DFT results

Q: What does spin-polarised G0W0 from HSE06 give for monoclinic sodium iron titanium oxide NaFeTi3O8 (#8)?
A: The E(lowest unoccupied d) − E_CBM (G₀W₀/HSE06) is 0.00 eV.

Q: What does spin-polarised G0W0 from HSE06 give for monoclinic indium vanadium oxide In2V2O7 (#8) (start: HSE06)?
A: The E(lowest unoccupied d) − E_CBM (G₀W₀/HSE06) is 0.00 eV.

Task: estimate the spin-polarised G0W0 from HSE06 result for spinel ZnFe2O4 (Fd-3m).
Answer: E(lowest unoccupied d) − E_CBM (G₀W₀/HSE06) 0.00 eV

Q: What does spin-polarised G0W0 from HSE06 give for tetragonal titanium tantalum oxide TiTaO4 (#109) (start: HSE06)?
A: The E(lowest unoccupied d) − E_CBM (G₀W₀/HSE06) is 0.00 eV.

Task: estimate the spin-polarised G0W0 from HSE06 result for orthorhombic manganese vanadium oxide MnVO4 (#74).
Answer: E(lowest unoccupied d) − E_CBM (G₀W₀/HSE06) 0.00 eV

Task: estimate the spin-polarised G0W0 from HSE06 result for gamma-Ti3O5 (C2/c).
Answer: E(lowest unoccupied d) − E_CBM (G₀W₀/HSE06) 0.00 eV